DFT results

HISS gives Ti2B (C2/m) a cell volume per atom of 13 Å³ per atom.

PET-MAD-S 1.6 (machine-learned potential) gives monoclinic InGa$_{4}$AsSb$_{4}$ (#8) (remark: without LO-TO splitting) an ω$_{max}$(Γ) of 238 cm-1.

HSE predicts that V$_{Ir}^{0}$ in tetragonal IrPdZnSn (#119) (32-atom cell, from the pure elements) (remark: doubtful: it includes the strain energy of another functional's geometry) has a formation energy E$_{f}$ of 0.9 eV.

DFT-LDA gives cubic VMnAl$_{2}$ (#216) (remark: doubtful: the gap is so narrow that the bands may be inverted) a m$_{e}$* of 0.85 m₀.

DFT-LDA predicts that the tetragonal Al$_{5}$P$_{2}$Sb$_{3}$ (100) surface (#119) (6.2 Å film) has a work function of 5.1 eV.

GGA-PBEsol gives Sr4Pd2Au (R-3m) a cell volume per atom of 29 Å³ per atom.

HSE12s gives the tetragonal RbCuFCl$_{2}$ (100) surface (#140) (3.6 Å film) (remark: doubtful: the k-mesh, or the interpolation on it, may be too coarse) a density of states N(E) averaged over approximately E$_{F}$ ± 0.2 eV of 0.229 states/eV per atom.

HSE predicts that the (001) surface of VOF (Pnma) (10.3 Å film) has a largest local magnetic moment (spin contribution) of 1.719 μ_B.

OFR2 predicts that ZnCP2 (I-42d) (remark: doubtful: it includes the strain energy of another functional's geometry) has a ΔH$_{f}$ of 0.5 eV per atom.

r2SCAN+SOC gives V$_{Ru}^{0}$ in monoclinic Y$_{4}$RuIr (#15) (24-atom cell, from the pure elements) (remark: doubtful: it includes the strain energy of another functional's geometry) a formation energy E$_{f}$ of 1.8 eV.

HSE predicts that Bi substituting for Zn (site 1 of 2) in Zn3Ta2O8 (C2/c) (1 in 6) (remark: doubtful) has a substitutional energy of 3.7 eV.

r2SCAN+D3(BJ) predicts that orthorhombic SnGeS$_{2}$Se$_{2}$ (#16) has a density ρ of 3.909 g/cm^3, a mean distance to the closest neighbouring atom of 2.333 angstrom, a lattice constant a of 6.155 angstrom, a cell length b of 6.272 angstrom, a lattice constant c of 9.098 angstrom and an average nearest-neighbor distance around Sn (CN = 4) of 2.478 angstrom.